Within GGA-PBEsol, a 2D sheet of TaMo2S4TeSe is found to have a mean nearest-neighbor separation of 2.451 Å, a thickness t measured between outermost atomic centres of 3.814 Å, a lattice parameter a of 3.188 Å, a cell length b of 16.96 Å and a mean Ta-site bond distance (CN = 4) of 2.420 Å.
Within r2SCAN meta-GGA, MoRuN (space group No. 119) (pressurized to 4 GPa) is found to have a volume per atom of 11.6 A^3/atom.